| crystal | space group | case | theory | remark | result |
|---|---|---|---|---|---|
| ion-pair production in the gas phase (e + Co(O2CH)2 → Co(O2CH)⁺ + O2CH⁻ + e) | - | - | PBE0-D3(BJ)//ωB97X-D3(BJ) | not checked against measurements | thermochemical threshold energy at 0 K 8.93 eV |
| tetragonal Al3Ti | I4/mmm | free-standing (112) slab, 0.69 nm thick,, D022 structure, 3 atomic layers | DFT (r2SCAN) | magnetic here, unlike the bulk, perhaps spuriously; functionals differ widely on its moments | largest atomic magnetic moment 0.82 μB; lowest atomic magnetic moment (negative if opposed to the largest) -0.01 μB; net sum of the atomic magnetic moments (per 12-atom cell) 1.97 μB |
| SiOCH model surface of methylated a-SiO2 (2.8 Si-CH3/nm², 1.4 OH/nm²) | - | reaction CoCp(CO)2 → Co(C5H5)(CO)* + CO (CoCp(CO)2 = dicarbonyl(cyclopentadienyl)cobalt), 1.45 nm² cell, gas at 10 Pa | transition-state theory on optB88-vdW//r²SCAN+rVV10 | r2SCAN+rVV10 missed its lab check on sticking probabilities; one patch of a glass that a learned potential made; the slab may have a lower form; with estimated vibrations | log10 of the rate constant of the reaction from the adsorbed state in s⁻¹ (250 °C) -5.3 |
| conversion of H2O2 and Ge(OH)3(SGeH3) to Ge(OH)3(OOH) and SH(GeH3) in an aqueous medium | - | undissociated molecules at 1 mol/L in pure water, no explicit solvent | ωB97M-V/SMD//B3LYP-D4 | checked against only a few measurements | Gibbs energy of reaction at 25 °C 23.3 kJ/mol; electronic energy of reaction 37.0 kJ/mol |
| hexagonal SiC | P63mc | brittle cleavage parallel to the (01-12) crystallographic plane, 4H polytype, a cut that shares one atomic plane's atoms between the two sides, with C outermost on both sides | DFT (r2SCAN) | this cut was chosen for its relaxed work, and a flat one may break fewer bonds; on a k-mesh that may miss the band edges | calculated band gap (at a rigid opening of 0.15 Å) 2.51 eV; calculated band gap (at a rigid opening of 0.3 Å) 2.18 eV; calculated band gap (at a rigid opening of 0.45 Å) 1.60 eV; calculated band gap (at a rigid opening of 0.6 Å) 1.00 eV; calculated band gap (at a rigid opening of 0.68 Å) 0.69 eV; calculated band gap (at a rigid opening of 0.8 Å) 0.23 eV |
| Zn segregated at the Σ5 (310)[001] symmetric tilt grain boundary in fcc Rh | - | one solute atom per 0.91 nm² | DFT (r2SCAN) | only its sign was checked against measurements | Rice-Wang change in the work of separation per solute atom (negative if embrittling) (solute left where the cleavage finds it) -0.18 eV; change in the work of separation per area (solute left where the cleavage finds it) -0.03 J/m² |
| clean amorphous Al2O3 | - | Si atom (in SiH3; bonded to 3 H, and to O of the surface) of reacted SiH4 (split into SiH3 (on O) and H (on Al)), coverage 0.90 per nm² | r²SCAN ΔSCF on r²SCAN+rVV10 geometries | its lab check passed, but had no case like this; one small patch, and a learned potential made the glass; other products may be lower | core-level Si 2p3/2 binding energy (from the vacuum level of the adsorbate-free surface, calibrated to one measured line) 107.36 eV |
| the gas-phase reaction [Hf(NHMe)4]2 → 2 Hf(NHMe)4 | - | - | r²SCAN-D4//PBE0-D3(BJ) | not checked against measurements | dissociation enthalpy at 298 K 151.5 kJ/mol |
| GaAs (F-43m) with S on 1.56% of the As sites (3.4×10²⁰ cm⁻³) | - | periodic array of neutral dopants, at the undoped r2SCAN lattice, no spin-orbit coupling | LAK on r²SCAN geometries | not checked against measurements; the Fermi level is uncertain; the sampled k-points may miss some valleys | Fermi level above the conduction band edge 0.570 eV |
| OH-terminated amorphous HfO2 (6.7 OH nm⁻²) | - | reaction O-H* + Hf(NMe2)4 → O-Hf(NMe2)3* + HNMe2 (Hf(NMe2)4 = tetrakis(dimethylamido)hafnium) at a full inhibitor layer of methanesulfonic acid (bound by MeSO3H + OH* → CH3SO3* + H2O; 4.2 per nm²), less one molecule per cell,, 1.19 nm² cell | HSE06-D3(BJ)//r²SCAN+rVV10 | not checked against measurements; an unconfirmed saddle; one patch of a glass that a learned potential made; the reference layer relaxed to a lower form | transition-state energy (relative to the separated reactants) -0.56 eV; activation barrier (from the adsorbed state) 0.47 eV; shift of the transition-state energy by the inhibitor (inhibited less uninhibited surface, each at its best site) 1.49 eV |
| zinc-blende SiGe | F-43m | B on Ge's site next to a vacancy of Si, an ordered alloy, charge -1, spin 1, about C3v symmetry, nucleus: Ge with 3 Si at 2.42 Å, with the most spin, mean of 3 alike | hybrid DFT (HSE06) | the ground state is unsure; the isotropic part lacks core polarization | principal ⁷³Ge hyperfine value (smallest in size) -105 MHz; principal ⁷³Ge hyperfine value (middle in size) -106 MHz; principal ⁷³Ge hyperfine value (largest in size) -127 MHz |
| interstitial N at the (211) twin boundary in θ-CuAl2 | - | 1.36 solute atoms per nm² | r²SCAN + Landauer transport | this method missed its lab check on pure metals' clean boundaries; may include another fault beside the boundary; may not be converged | specific resistance added to the clean boundary's 0.054 fΩ m²; specific resistance 0.968 fΩ m²; mean electron reflection probability 48.0 %; Landauer conductance per area 0.4956 ×10¹⁵ S/m² |
| metathesis reaction MoOCl3 + AlH(CH3)2 → MoH(O)Cl2 + Al(CH3)2Cl in the gas phase | - | - | collision theory for hard spheres 5 Å across | not checked against measurements; no saddle was found, and the real rate may be far lower | log10 of an upper bound on the rate constant in cm³ molecule⁻¹ s⁻¹ (100 °C, high-pressure limit) -9.5; log10 of an upper bound on the rate constant in cm³ molecule⁻¹ s⁻¹ (200 °C, high-pressure limit) -9.4; log10 of an upper bound on the rate constant in cm³ molecule⁻¹ s⁻¹ (300 °C, high-pressure limit) -9.4; log10 of an upper bound on the rate constant in cm³ molecule⁻¹ s⁻¹ (400 °C, high-pressure limit) -9.4 |
| a-InGaZnO4 model prepared by cooling at 3 K/ps | - | In atom (bonded to 5 O; to 6 O without the defect; 2.48 Å from the defect) at an O vacancy holding two H (charge 0; as two H on metals; the missing O was bonded to 2 In and 1 Ga; nearest metals Ga at 1.9 Å, In at 2.0 Å, In at 2.5 Å, Zn at 3.1 Å and Ga at 3.4 Å) | DFT (r2SCAN) | such values missed their lab check, which had only other elements; a learned potential made the glass; the sign means little, as η is near 1 | quadrupole coupling C_Q of ¹¹⁵In -302 MHz; field-gradient asymmetry η 0.98 |
| gaseous TiI | - | name: titanium monoiodide | r²SCAN-D4//ωB97X-D3(BJ) | an electronic state is unsure | vertical ionization energy 6.96 eV |
| saddle point for H migration into the Ru(0001) surface | - | the most weakly bound atom of an adsorbed layer of 10.5 H atoms/nm² (6 per cell), with the others left on the surface, between its most stable site up to 2.15 Å deep and that 2.15 to 4.3 Å deep | rev-vdW-DF2 | - | height of H above the clean surface's top atoms -2.02 Å; distance from H to the nearest Ru 1.67 Å; distance from H to the nearest other H of the layer 3.50 Å; Bader charge of H -0.18 e |
| gaseous Sn(OH)3 | - | name: trihydroxotin | ωB97M-V//ωB97X-D3(BJ) | - | O 2p share of the extra electron's orbital in the relaxed anion 34 %; Sn 5s share of the extra electron's orbital in the relaxed anion 32 %; Sn 5p share of the extra electron's orbital in the relaxed anion 26 %; root-mean-square radius of the extra electron's orbital in the relaxed anion 2.0 Å |
| amorphous In-Ga-Zn oxide (In:Ga:Zn = 1:3:2) | - | O atom (bonded to 2 Ga and 2 Zn; 3.79 Å from the defect) at an O vacancy holding two H (charge +2; as one H on metal and a hydroxyl; the missing O was bonded to 2 In, 1 Ga and 1 Zn; nearest metals Ga at 1.7 Å, In at 2.2 Å, Zn at 2.6 Å, In at 2.7 Å and Ga at 3.7 Å) | DFT (r2SCAN) | such values missed their lab check; a learned potential made the glass | quadrupole coupling C_Q of ¹⁷O 2.82 MHz; field-gradient asymmetry η 0.89 |
| LaF3(0001) | - | reaction LaI* + F* + SiI4(g) → LaI2* + SiFI3(g) at a top La atom (originally bonded to 9 F), 1.33 nm² cell | RPBE//r²SCAN+rVV10 | not checked against measurements | reaction energy of the ligand's uptake -0.27 eV |
| reaction IrCl3(NH2)(g) + e⁻ → IrCl2(NH2)(g) + Cl⁻(g) | - | - | PBE0-D3(BJ)//ωB97X-D3(BJ) | not checked against measurements | thermochemical threshold energy at 0 K -1.06 eV |
| TiCl4 on OH-terminated hexagonal La2O3(0001) with 10.0 OH per square nanometre | - | coverage 0.83 per nm², intact | rev-vdW-DF2//r²SCAN+rVV10 | not checked against measurements; one of several forms of this termination; the surface is metastable, as it has a lower form; a bond of the surface opens | adsorption energy (negative if bound) -3.18 eV |
| a shorted capacitor of polar (Pca21) Hf0.5Zr0.5O2 (001) between Si-ended CoSi2(001) electrodes | - | 8 cation planes thick, ordered alloy, fluorite-type CoSi2 strained to fit the film, abrupt single-domain model, polarization counted from cubic fluorite | LDA on r²SCAN+rVV10 geometries | the same calculation in r2SCAN+rVV10 missed its lab check; the electrode is strained by up to 5.1%; includes any change in the interface's bonding | change in the electron barrier on polarization switching (pointing away from the electrode minus toward it) 0.07 eV |
| β-Si3N4(0001) with 6.0 OH and 6.0 NH per nm², carrying the product of O-H* + Ru(tmm)(CO)3 → O-Ru(CO)3(tmm·H)* | - | reaction Ru(CO)3(tmm·H)* + H2 → RuH(CO)3(tmm·H)* + H* (with that H on an atom that held the fragment), 1.50 nm² cell, gas at 10 Pa | transition-state theory on optB88-vdW//r²SCAN+rVV10 | not checked against measurements; the slab has a lower form; with estimated vibrations | log10 of the rate constant of the reaction from the adsorbed state in s⁻¹ (250 °C) 5.1 |
| fourth transition state in the aqueous cleavage of the Si-N bond of Si(NH2)3-NHSiH3 (a cluster model of silicon nitride) by water (helped by F⁻) | - | 3 further explicit waters, etchant at 1 mol/L, associative path; at this point: Si-N breaks | ωB97M-V/SMD//B3LYP-D4 | - | Si-N Wiberg bond order (bond to the leaving group) 0.20; intrinsic atomic orbital charge on the central Si 1.72 e; intrinsic atomic orbital charge on the leaving N -0.97 e |
| bare W(110) | - | reaction Ru(chd)(CO)3 → Ru(chd)(CO)2* + CO* (Ru(chd)(CO)3 = tricarbonyl(1,3-cyclohexadiene)ruthenium), 1.13 nm² cell, gas at 10 Pa | transition-state theory on rev-vdW-DF2//r²SCAN+rVV10 | this method missed its lab check on sticking probabilities; the product can fall back, so it assumes a further step that takes 1 s | log10 of the net rate per site in s⁻¹, ignoring competing reactions (150 °C) 2.8; log10 of the net rate per site in s⁻¹, ignoring competing reactions (250 °C) 2.4; log10 of the net rate per site in s⁻¹, ignoring competing reactions (350 °C) 2.1; log10 of the net rate per site in s⁻¹, ignoring competing reactions (450 °C) 1.9 |
| H_i in amorphous Ga2O3 | - | charge 0, with H bonded to Ga at 1.77 Å, and 1.86 Å from the nearest O | DFT (r2SCAN) | a learned potential made the glass | Bader charge of H -0.12 e |
| gas-phase dissociative electron attachment e⁻ + SiH2(OtBu) → SiH(OtBu)⁻ + H | - | - | r²SCAN-D4//ωB97X-D3(BJ) | not checked against measurements | thermochemical threshold energy at 0 K 1.99 eV |
| interstitial H in amorphous In-Zn oxide (In:Zn = 2:1) | - | charge -1, as a hydroxyl whose O is bonded to In at 2.07 Å, In at 2.09 Å, with the next O 1.57 Å from H | DFT (r2SCAN) | a learned potential made the glass; this method's wavenumbers just missed their lab check | harmonic O-H stretch wavenumber 2920 cm-1; O-H bond length 1.002 Å; Bader charge of H 0.61 e |
| Σ59 (553)[1-10] symmetric tilt grain boundary in rock-salt ZrN | - | - | DFT (r2SCAN) | - | radius of the largest interstitial hole, to the nearest nucleus 2.37 Å |
| wurtzite ZnO containing 66.7 at.% magnesium relative to total cations | - | (0001) film at +1% biaxial strain, one quasi-random Mg32Zn16O48 cell, uniform polarization reversal through the layered hexagonal structure | r²SCAN+rVV10 | not checked against measurements | switching barrier 78.5 meV per formula unit; energy of the reversed state relative to the start, with the dopants left in place -0.2 meV per formula unit |
| Hhfac adsorbed on Ir(211) | - | Hhfac: hexafluoroacetylacetone (enol) | detailed balance with unit sticking on r²SCAN+rVV10//rev-vdW-DF2 | the same calculation in rev-vdW-DF2 missed its lab check on binding energies | log10 of the desorption rate constant in s⁻¹ (200 °C) -12.9; log10 of the desorption rate constant in s⁻¹ (300 °C) -7.3; log10 of the desorption rate constant in s⁻¹ (400 °C) -3.5 |
| gas-phase reaction SiHCl3 + HF → SiHFCl2 + HCl | - | - | CCSD(T)//PBE0-D3(BJ) | not checked against measurements; the barrier from the reactants' complex may be much higher | activation enthalpy at 298 K (one step, from separated reactants) 119.0 kJ/mol |